Crystal	Space group	Case	Theory	Remark	Result
SnReTe4	C2/m, monoclinic	-	LDA	doubtful: it includes the strain energy of another functional's geometry	heat of formation 0.05 eV/atom
Zr5Ta	P-62m, hexagonal	-	HSE12s+SOC	-	DOS near EF (about ±0.2 eV) 1.003 states/eV per atom
Ca2ZnCuO4	Cmmm, orthorhombic	-	r2SCAN	-	volume per atom 12.0 Å³ per atom
ZrPdAuIn	F-43m	-	PBEsol	-	bulk modulus 152 GPa
Ca2TiSnO6	Fm-3m, cubic	-	r2SCAN	doubtful	hole effective mass (harmonic mean over directions) 1.119 m0
La2FePdGe4	Amm2, orthorhombic	alternating spin-up and spin-down (100) planes	PBEsol	-	DOS near EF (about ±0.4 eV) 0.673 states/eV per atom; maximum site-projected spin moment 1.198 μ_B; E − EFM (reference started ferromagnetic) -27.80 meV per Fe atom
C12F8N4O2	C2/m	-	r2SCAN+D3(BJ)	-	heat of formation -0.53 eV/atom
In2SnGeGa2Se6	Amm2, orthorhombic	+1.5% (001) biaxial strain	MGGAC	-	DOS near EF (about ±0.4 eV) 0.354 states/eV per atom
C10Br8N2	P21/c, monoclinic	-	SevenNet-0+D3(BJ) (machine-learned potential)	-	volume per atom 20.7 Å³ per atom
V5Co	Cmmm, orthorhombic	-	MACE-MPA-0 (machine-learned potential)	-	volume per atom 12.9 Å³ per atom
HfTa4C3N	Cm	-0.5% uniaxial strain along [100]	TPSS	-	DOS near EF (about ±0.2 eV) 0.426 states/eV per atom
Zr2Ga3	Cmcm	-	HSE06	-	frequency of the lowest Γ-point optical mode (negative values denote imaginary frequencies) 37.36 cm-1
WV3O8	Cmmm, orthorhombic	+2% (001) biaxial strain, out-of-plane dimension fixed	r2SCAN	-	nearest-neighbor distance averaged over all atoms 1.941 angstrom; smallest first-neighbour distance of tungsten 1.937 angstrom; first-shell W bond distance (max.) 1.963 angstrom
3R-CuCNS	-	-	PBEsol	-	bulk modulus 57 GPa
ZrSiC2	P3m1, trigonal	+0.75% (0001) biaxial strain	r2SCAN	-	calculated band gap 0.69 eV
W2MnRu3	P4/mmm	-	PET-OMat-S (machine-learned potential)	not the ground state	VRH shear modulus G 97.96 GPa; Young's modulus (Voigt–Reuss–Hill average) 255.7 GPa; elastic tensor component C11 373.7 GPa; elastic tensor component C12 72.35 GPa; elastic tensor component C13 198.8 GPa; elastic tensor component C33 291.1 GPa